Computed values

| Formula | Symmetry | System | Method | Total magnetic moment per atom [Bohr magnetons per atom] |
|---|---|---|---|---|
| Ga5Mn2Sc | I4/mmm | ↑↓↑↓ spin stacking of (100) planes | DFT (r2SCAN) | 0.00 |
| ZnPt4Ni2Pd2 | Imm2 | - | DFT (PBEsol) | 0.14 |